## Te-doped t-Hf0.5Zr0.5O2 (P42/nmc, 6.25% Te on cation sites), stress-free, Hf15Zr15Te2O64 SQS supercell, one configuration
DFT-LDA results
remark: the same calculation in r2SCAN+rVV10 missed its lab check
total energy difference with respect to the polar Pca2_1 polymorph: 54.2 meV per formula unit

## tetragonal (P42/nmc) ZrO2 with Ga on 6.25% of the cation sites and compensating vacancies on 1.56% of the O sites, stress-free, one quasi-random Zr30Ga2O63 cell
DFT-LDA results
remark: the same calculation in r2SCAN+rVV10 missed its lab check
total energy difference with respect to the polar Pca2_1 polymorph: -19.9 meV per formula unit

## antipolar orthorhombic (Pbca) ZrO2 with La on 6.25% of the cation sites and compensating vacancies on 1.56% of the O sites, with the dopants filling adjacent cation planes in turn, normal to the polar phase's c axis, Zr30La2O63 supercell, cell shape and volume relaxed to zero stress
r2SCAN meta-GGA results
remark: not checked against measurements
total energy difference with respect to the polar Pca2_1 polymorph: -8.1 meV per formula unit

## antipolar o-Hf0.5Zr0.5O2 (Pbca) doped with 6.25 cat.% Y and with F on 3.12% of the anion sites, stress-free, Hf15Zr15Y2O62F2 SQS supercell, one configuration
r2SCAN meta-GGA results
remark: not checked against measurements
total energy difference with respect to the polar Pca2_1 polymorph: -10.7 meV per formula unit

## tetragonal (P42/nmc) ZrO2 with Y on 3.12% of the cation sites and Nb on 3.12% of the cation sites, stress-free, one quasi-random Zr30YNbO64 cell
r2SCAN meta-GGA results
remark: the same calculation in r2SCAN+rVV10 missed its lab check
total energy difference with respect to the polar Pca2_1 polymorph: 23.3 meV per formula unit

## tetragonal (P42/nmc) Hf0.5Zr0.5O2 with Nb on 12.5% of the cation sites and compensating vacancies on 3.12% of the cation sites, stress-free, one quasi-random Zr14Hf13Nb4O64 cell
r2SCAN+rVV10 results
remark: this method missed its lab check; the tetragonal cell is distorted, and is tetragonal only on average
total energy difference with respect to the polar Pca2_1 polymorph: 32.7 meV per formula unit

## monoclinic (P21/c) Hf0.5Zr0.5O2 with Gd on 3.12% of the cation sites and F on 1.56% of the anion sites, stress-free, one quasi-random Zr16Hf15GdO63F cell
HSE06 on r2SCAN+rVV10 geometries results
remark: not checked against measurements
total energy difference with respect to the polar Pca2_1 polymorph: -61.5 meV per formula unit

## monoclinic (P21/c) HfO2 with La on 3.12% and Gd on 3.12% of cation sites and compensating vacancies on 1.56% of O sites, stress-free, Hf30LaGdO63 SQS supercell, one configuration
GGA-PBEsol results
remark: not checked against measurements
total energy difference with respect to the polar Pca2_1 polymorph: -39.4 meV per formula unit

## monoclinic (P21/c) Hf0.5Zr0.5O2 with Ca on 3.12% of the cation sites and compensating vacancies on 1.56% of the O sites, stress-free, one quasi-random Zr16Hf15CaO63 cell
r2SCAN meta-GGA results
remark: not checked against measurements
total energy difference with respect to the polar Pca2_1 polymorph: -48.5 meV per formula unit

## monoclinic ZrO2, space group P21/c, with Ga on 3.12% and Ta on 3.12% of cation sites, stress-free, Zr30GaTaO64 SQS supercell, one configuration
GGA-PBEsol results
remark: not checked against measurements
total energy difference with respect to the polar Pca2_1 polymorph: -51.9 meV per formula unit

## Sn-doped t-ZrO2 (P42/nmc, 3.12% Sn on cation sites), stress-free, Zr31SnO64 SQS supercell, one configuration
HSE06 on r2SCAN+rVV10 geometries results
remark: the same calculation in r2SCAN+rVV10 missed its lab check
total energy difference with respect to the polar Pca2_1 polymorph: 30.2 meV per formula unit

## monoclinic (P21/c) HfO2 with V on 12.5% of the cation sites and compensating vacancies on 3.12% of the cation sites, stress-free, one quasi-random Hf27V4O64 cell
GGA-PBEsol results
remark: not checked against measurements
total energy difference with respect to the polar Pca2_1 polymorph: -63.6 meV per formula unit

## Ta/N co-substituted tetragonal Hf0.5Zr0.5O2 of space group P42/nmc, with Ta on 6.25% of cation sites and N on 3.12% of anion sites, stress-free, Hf15Zr15Ta2O62N2 SQS supercell, one configuration
GGA-PBEsol results
remark: the same calculation in r2SCAN+rVV10 missed its lab check
total energy difference with respect to the polar Pca2_1 polymorph: 51.1 meV per formula unit

## ZrO2:Gd,Ti (antipolar Pbca, Gd = 12.5% of cations, Ti = 6.25% of cations, compensating V_O = 3.12% of O sites), stress-free, Zr26Gd4Ti2O62 SQS supercell, one configuration
DFT-LDA results
remark: not checked against measurements; the polar phase is strongly distorted
total energy difference with respect to the polar Pca2_1 polymorph: 7.0 meV per formula unit

## monoclinic (P21/c) ZrO2 with Al on 3.12% and Sc on 3.12% of cation sites and compensating vacancies on 1.56% of O sites, stress-free, Zr30AlScO63 SQS supercell, one configuration
DFT-LDA results
remark: not checked against measurements
total energy difference with respect to the polar Pca2_1 polymorph: -37.5 meV per formula unit

## monoclinic (P21/c) ZrO2 with La on 3.12% and Y on 3.12% of cation sites and compensating vacancies on 1.56% of O sites, stress-free, Zr30LaYO63 SQS supercell, one configuration
HSE06 on r2SCAN+rVV10 geometries results
remark: not checked against measurements
total energy difference with respect to the polar Pca2_1 polymorph: -44.6 meV per formula unit

## HfO2:Ti (18.8 cat%) in the monoclinic P21/c phase, stress-free, Hf26Ti6O64 SQS supercell, one configuration
GGA-PBEsol results
remark: not checked against measurements
total energy difference with respect to the polar Pca2_1 polymorph: -75.7 meV per formula unit

## non-polar Pbcn phase of HfO2 with 6.25% of the cations replaced by Dy and 1.56% of the O sites vacant for charge compensation, stress-free, Hf30Dy2O63 SQS supercell, one configuration
r2SCAN+rVV10 results
remark: not checked against measurements
total energy difference with respect to the polar Pca2_1 polymorph: 89.5 meV per formula unit

## Gd/F co-substituted tetragonal ZrO2 of space group P42/nmc, with Gd on 3.12% of cation sites and F on 1.56% of anion sites, stress-free, Zr31GdO63F SQS supercell, one configuration
DFT-LDA results
remark: the same calculation in r2SCAN+rVV10 missed its lab check
total energy difference with respect to the polar Pca2_1 polymorph: 10.8 meV per formula unit

## monoclinic (P21/c) Hf0.5Zr0.5O2 with Al on 6.25% and Y on 6.25% of cation sites and compensating vacancies on 3.12% of O sites, stress-free, Hf14Zr14Al2Y2O62 SQS supercell, one configuration
HSE06 on r2SCAN+rVV10 geometries results
remark: not checked against measurements
total energy difference with respect to the polar Pca2_1 polymorph: -61.2 meV per formula unit

## antipolar orthorhombic (Pbca) Hf0.5Zr0.5O2 doped with 3.12 cat.% Zn, charge-compensated by oxygen vacancies on 1.56% of the O sites, stress-free, Zr16Hf15ZnO63 SQS supercell, one configuration
GGA-PBEsol results
remark: not checked against measurements
total energy difference with respect to the polar Pca2_1 polymorph: -9.3 meV per formula unit

## antipolar orthorhombic (Pbca) Hf0.5Zr0.5O2 doped with 12.5 cat.% Ga, charge-compensated by oxygen vacancies on 3.12% of the O sites, stress-free, Hf14Zr14Ga4O62 SQS supercell, one configuration
DFT-LDA results
remark: not checked against measurements
total energy difference with respect to the polar Pca2_1 polymorph: 13.5 meV per formula unit

## Lu,Nb co-doped antipolar orthorhombic Pbca ZrO2 with 3.12% Lu and 3.12% Nb on the cation sites, stress-free, Zr30LuNbO64 SQS supercell, one configuration
r2SCAN+rVV10 results
remark: not checked against measurements
total energy difference with respect to the polar Pca2_1 polymorph: -14.1 meV per formula unit

## HfO2 in the orthorhombic Pbcn structure with 6.25% Lu and 6.25% Nb substitution on the cation sublattice, stress-free, Hf28Lu2Nb2O64 SQS supercell, one configuration
HSE06 on r2SCAN+rVV10 geometries results
remark: not checked against measurements
total energy difference with respect to the polar Pca2_1 polymorph: -8.4 meV per formula unit

## (La,Ga):Hf0.5Zr0.5O2, tetragonal P42/nmc, 3.12% La plus 3.12% Ga cation-site substitution with compensating vacancies on 1.56% of O sites, stress-free, Hf15Zr15LaGaO63 SQS supercell, one configuration
DFT-LDA results
remark: the same calculation in r2SCAN+rVV10 missed its lab check
total energy difference with respect to the polar Pca2_1 polymorph: -1.3 meV per formula unit

## ZrO2 in the tetragonal P42/nmc structure with Sr replacing 3.12% of the cations, charge-balanced by vacancies on 1.56% of the O sites, stress-free, Zr31SrO63 SQS supercell, one configuration
DFT-LDA results
remark: the same calculation in r2SCAN+rVV10 missed its lab check
total energy difference with respect to the polar Pca2_1 polymorph: 1.7 meV per formula unit

## monoclinic (P21/c) HfO2 with Al on 3.12% of the cation sites and Nb on 3.12% of the cation sites, stress-free, one quasi-random Hf30AlNbO64 cell
HSE06 on r2SCAN+rVV10 geometries results
remark: not checked against measurements
total energy difference with respect to the polar Pca2_1 polymorph: -72.4 meV per formula unit

## non-polar Pbcn phase of HfO2 with 6.25% of the cations replaced by Er and 1.56% of the O sites vacant for charge compensation, stress-free, Hf30Er2O63 SQS supercell, one configuration
r2SCAN meta-GGA results
remark: not checked against measurements
total energy difference with respect to the polar Pca2_1 polymorph: 50.0 meV per formula unit

## tetragonal (P42/nmc) ZrO2 doped with Sn on 3.12% of the cation sites, plus uncompensated vacancies on 3.12% of the O sites, stress-free, Zr31SnO62 SQS supercell, one configuration
GGA-PBEsol results
remark: the same calculation in r2SCAN+rVV10 missed its lab check
total energy difference with respect to the polar Pca2_1 polymorph: 4.5 meV per formula unit

## antipolar orthorhombic (Pbca) Hf0.5Zr0.5O2 doped with 12.5 cat.% Lu, charge-compensated by oxygen vacancies on 3.12% of the O sites, stress-free, Hf14Zr14Lu4O62 SQS supercell, one configuration
r2SCAN meta-GGA results
remark: not checked against measurements
total energy difference with respect to the polar Pca2_1 polymorph: -0.9 meV per formula unit

## tetragonal (P42/nmc) Hf0.5Zr0.5O2 doped with Ge on 3.12% of the cation sites, plus uncompensated vacancies on 1.56% of the O sites, stress-free, Zr16Hf15GeO63 SQS supercell, one configuration
r2SCAN meta-GGA results
remark: the same calculation in r2SCAN+rVV10 missed its lab check; the tetragonal cell is distorted, and is tetragonal only on average
total energy difference with respect to the polar Pca2_1 polymorph: 28.3 meV per formula unit

## monoclinic Hf0.5Zr0.5O2, space group P21/c, with Y on 12.5% and Nb on 12.5% of cation sites, stress-free, Hf12Zr12Y4Nb4O64 SQS supercell, one configuration
HSE06 on r2SCAN+rVV10 geometries results
remark: not checked against measurements
total energy difference with respect to the polar Pca2_1 polymorph: -44.6 meV per formula unit